First-principles data

Crystal & Case & Theory & Remark & Result \\
\hline
free-standing (001) slab of polar orthorhombic (Pca21) Hf$_{0.5}$Zr$_{0.5}$O$_{2}$ with 6 cation layers & polar axis: c, cation order: alternating Hf/Zr planes, cell: 1×2 (53 Å²), positive face: 1 F⁻ added per cell, negative face: 1 O replaced with F per cell & one-shot HSE06 on r²SCAN+rVV10 orbitals and geometries & not checked against measurements; the k-mesh can miss a band edge & EA (bulk band edge, positive polar face) 3.01 eV; depth of the bulk conduction band minimum below the vacuum level of the negative polar face 3.10 eV \\
M-phase (P21/c) ZrO$_{2}$ (100) film with 6 layers of metal ions and vacuum on both sides & substitutional NH on O sites, 1 per side per 28 Å² cell & one-shot HSE06 on r²SCAN+rVV10 orbitals and geometries & not checked against measurements; sensitive to the arrangement of H; the k-mesh can miss a band edge & electron affinity from the bulk CBM, averaged over both surfaces 1.75 eV \\
a free-standing (001) film of 4 cation layers cut from polar orthorhombic (Pca21) HfO2 & polar axis c, with 1 × (OH⁻ added on the positive face and H⁺ added on the negative face) per 26 Å² cell & one-shot HSE06 on r²SCAN+rVV10 orbitals and geometries & not checked against measurements; sensitive to the arrangement of H; the k-mesh can miss a band edge & EA (bulk band edge, positive polar face) 1.49 eV; depth of the bulk conduction band minimum below the vacuum level of the negative polar face 1.51 eV \\